Simulation summary

Within GGA-PBEsol, HfSiC2 in R3m (-1.5% biaxial strain in the (0001) plane) is found to have a relative change in the (0001) interplanar spacing of 0.782 %. Within PBE+D3(BJ), TiSeTe in P-3m1 (-2% biaxial strain in the (0001) plane) is found to have a relative change in the (0001) interplanar spacing of 2.324 %. Within r²SCAN, N<sub>4</sub>Nb<sub>2</sub>TiZr in R3m, #160 ((0001) plane strained biaxially by -1%) is found to have a relative change in the (0001) interplanar spacing of 0.946 %. Hf2Zr3TiN6 in P3m1 (-2.4% biaxial strain in the (0001) plane) was studied in GGA-PBEsol, where its relative change in the (0001) interplanar spacing equals 2.033 %. Within PBE+D3(BJ), NbSeTe in P3m1, #156 ((0001) plane strained biaxially by -1.2%) is found to have a relative change in the (0001) interplanar spacing of 0.665 %. Ag<sub>2</sub>Ga in P-62m, #189 ((0001) plane strained biaxially by +0.5%) was studied in GGA-PBE, where its relative change in the (0001) interplanar spacing equals -0.369 %. Within GGA-PBE, rhombohedral GaLaO<sub>3</sub> ((0001) plane strained biaxially by +1.2%) is found to have a relative change in the (0001) interplanar spacing of -0.755 %. Within GGA-PBEsol, C<sub>4</sub>PdPtRb<sub>4</sub> in P-3m1, #164 ((0001) plane strained biaxially by -1.5%) is found to have a relative change in the (0001) interplanar spacing of 0.110 %. MoS<sub>2</sub>Te<sub>2</sub>Ti in P-6m2, #187 ((0001) plane strained biaxially by +1.5%) was studied in PBE+D3(BJ), where its relative change in the (0001) interplanar spacing equals -0.871 %. Within GGA-PBEsol, Ga6AlN3As4 in R3m (-1% biaxial strain in the (0001) plane) is found to have a relative change in the (0001) interplanar spacing of 0.523 %. Within GGA-PBE, GaIn<sub>2</sub>O<sub>6</sub>Sc in R3, #146 ((0001) plane strained biaxially by +2.4%) is found to have a relative change in the (0001) interplanar spacing of -2.063 %. WTiCN in P-3m1 (-1.5% biaxial strain in the (0001) plane) was studied in GGA-PBEsol, where its relative change in the (0001) interplanar spacing equals 1.034 %. Within GGA-PBEsol, InFe3O6 in R3 (+2% biaxial strain in the (0001) plane) is found to have a relative change in the (0001) interplanar spacing of -2.046 %. CoMnTe<sub>4</sub>Zr<sub>12</sub> in P-62m, #189 ((0001) plane strained biaxially by +3%) was studied in DFT-LDA, where its relative change in the (0001) interplanar spacing equals -2.274 %. Ge<sub>2</sub>SeSnTe<sub>2</sub> in P3m1, #156 ((0001) plane strained biaxially by -1.5%) was studied in GGA-PBEsol, where its relative change in the (0001) interplanar spacing equals 1.524 %. Y2CoAgBi2 in R3m (+2% biaxial strain in the (0001) plane) was studied in GGA-PBEsol, where its relative change in the (0001) interplanar spacing equals -1.526 %.